Calculated properties

At the LDA level, RbK2Br3 (P1) shows an energy of mixing from RbBr and KBr in the R3m structure of 4.846 meV/atom.